DFT results

| compound | symmetry | method | remark | mixing energy relative to Zn2GeO4 and Mg2GeO4 in the R-3 structure [meV/atom] |
|---|---|---|---|---|
| MgZn5Ge3O12 | P1, No. 1 | PBEsol+D3(BJ) | doubtful: it includes the strain energy of another functional's geometry | -1.560 |